Calculated properties

r2SCAN run on BaTe3 (P-421m) finished: average volume per atom = 36.2 Å³ per atom